rVV10 gives Ge-site Fe (FeGe) in GeS2 (space group P4_2/nmc) (1 in 8) a net spin moment of the cell of 2 μB and a largest spin moment on one atom of 1.460 μB.
r2SCAN predicts that a neutral F vacancy (site 1 of 3) in AgCu4F8 (space group C2/m) (26-atom cell) has a net spin moment of the cell of 4.998 μB and a largest spin moment on one atom of 0.751 μB.
WC gives vanadium-site Sn (Sn_V) in scheelite LuVO4 (1 in 4) (remark: doubtful) a net spin moment of the cell of 0.000 μB and a largest spin moment on one atom of 0.000 μB.
r2SCAN predicts that Y-site Pb (PbY) (site 2 of 4) in Ba3Y4O9 (space group R3) (1 in 8) (remark: doubtful) has a net spin moment of the cell of 1 μB.
r2SCAN+rVV10 gives Cu-site Ni (NiCu) in chalcopyrite CuAlTe2 (1 in 8) a net spin moment of the cell of 1 μB.
r2SCAN+D3(BJ) gives O-site N (NO) in CsZn2BO3Cl2 (space group R32) (1 in 12) a net spin moment of the cell of 1 μB and a largest spin moment on one atom of 0.505 μB.
rVV10 gives Se substituting for Br (site 1 of 3) in MoBr4 (space group C2/m) (1 in 24) a net spin moment of the cell of 4.998 μB and a largest spin moment on one atom of 0.748 μB.
LDA gives Ti-site La (LaTi) in half-Heusler TiPtGe (1 in 8) (remark: doubtful) a net spin moment of the cell of 0.006 μB and a largest spin moment on one atom of 0.000 μB.
HSE06 gives In substituting for V in UV2O6 (space group P-31m) (1 in 6) a net spin moment of the cell of 10 μB and a largest spin moment on one atom of 1.333 μB.
rev-vdW-DF2 predicts that Hf-site Lu (LuHf) in Mg2HfSnO6 (space group R3) (1 in 4) has a net spin moment of the cell of 1 μB and a largest spin moment on one atom of 0.083 μB.
r2SCAN predicts that Cu-site Fe (FeCu) in Cu2CdSnTe4 (space group I-42m) (12.5% Fe) has a net spin moment of the cell of 3.074 μB and a largest spin moment on one atom of 3.015 μB.
r2SCAN predicts that Fe substituting for Co in CoCuO3 (space group R-3) (1 in 8) (remark: doubtful: the cells may be in different spin or electronic states, so their differences needn't come from the stated change) has a net spin moment of the cell of 17 μB.
HLE16 gives O-site Cl (ClO) (site 1 of 3) in a sheet of SnI2O6F2 (1 in 18) a net spin moment of the cell of 1 μB and a largest spin moment on one atom of 0.436 μB.
r2SCAN gives Ag substituting for Hf in tetragonal SrHfO3 (space group I4/mcm) (1 in 6) (remark: doubtful: the moment doesn't fit the electron count, so bands are partly filled on this k-mesh) a net spin moment of the cell of 0.876 μB and a largest spin moment on one atom of 0.305 μB.
HISS gives vanadium-site Cr (Cr_V) (8-fold site) in MgV4O10 (space group Amm2) (12.5% Cr) a net spin moment of the cell of 5 μB and a largest spin moment on one atom of 1.000 μB.
LDA gives I substituting for S (site 3 of 3) in Cu2ZnSnS4 (space group Pmn21) (1 in 16) (remark: doubtful) a net spin moment of the cell of 0.000 μB and a largest spin moment on one atom of 0.000 μB.